Crystal, Space group, Case, Method, Result
rhodonite (MnSiO₃), -, (01-1) face, r2SCAN+U, γ_surf 0.68 J m⁻²
Al₂GeTe, I-42d, -, "derived from AMSET without the carriers' screening of phonons (r2SCAN's bands fitted to HSE06's, with spin-orbit coupling), and from the phonons' Boltzmann equation (r2SCAN+rVV10)", "ZT_max (p-type, T = 900 K, κ_ph scaled from 300 K) 0.413"
Tl2TiO3, Pnma, -, r2SCAN, optical dielectric constant calculated with r2SCAN 5.13
CoBaO₂, P3₁21, -, r2SCAN, D_calc 5.73 g cm⁻³; energy relative to the most stable decomposition products 13 meV atom⁻¹; E_coh 5.12 eV atom⁻¹
PtY₂Ge, Amm2, -, r2SCAN, second-largest principal plasma energy ħω_p as a fraction of the largest 0.64; flat-surface absorptance averaged over the solar spectrum 48 %; luminous transmittance in daylight (10 nm film) 26 %; plasmonic FOM (−Re ε/Im ε) at 633 nm 0.00; R at 633 nm 50 %; variation of reflectance R with polarisation at 633 nm 11 points
SrSbSe₂F, P4/nmm, -, rev-vdW-DF2, calculated band gap E_g 0.00 eV
Mg₃Se₄O₁₀Cl₂, C2/m, -, r2SCAN+U, mean atomic volume 15.1 Å³ per atom
Cu₇BiO₁₂, Im-3, -, "r2SCAN+U, with PBEsol+U's ε∞", ε_s 70.6
LiGeTe₂, P-1, "temperature: 300, mass of: Li, mass: 23.0", "Boltzmann equation in PET-MAD, on a structure that the potential relaxed and DFT didn't, with Li's mass set to 23", average fractional linewidth Γ/ω at T = 300 K from the ML-potential phonon BTE with a fictitious mass for one atomic species 15.32 %
ScTeSe, Cmcm, -, r2SCAN+rVV10, "ħω_p (minimum over directions) 1.19 eV; max. eigenvalue of the ω_p tensor 5.67 eV; plasma frequency along the a axis 1.19 eV; ħω_p,b 1.25 eV; intraband plasma frequency for c-axis polarisation 5.67 eV; RMS Fermi velocity v_F,rms 7.52 10⁵ m/s"
CdLaAsO, P4/nmm, -, HSE06, calculated minimum direct band gap 1.85 eV
CaGeTe2, R-3m, -, HSE06, heat of formation -0.87 eV atom⁻¹